Calculated properties

rev-vdW-DF2 gives adsorbed W(CH3)2 on W(110) a d_min(W_ads-W_surf) of 2.51 Å, a shortest interfacial C–W bond, adsorbate C to surface W of 2.45 Å, a shortest interfacial H–W bond, adsorbate H to surface W of 2.13 Å, an intra-adsorbate W–C bond length of 2.19 Å and a maximum C–H bond distance in the adsorbate of 1.15 Å.